Calculated properties

* orthorhombic Y3Ni2Zn9 in Immm: r2SCAN plasma frequency 3.61 eV, rms Fermi velocity 3.68 ×10⁵ m/s, resistivity times mean free path 15.6 ×10⁻¹⁶ Ω m², lowest plasma frequency 2.93 eV, highest plasma frequency 4.38 eV, resistivity times mean free path along best axis 11.1 ×10⁻¹⁶ Ω m²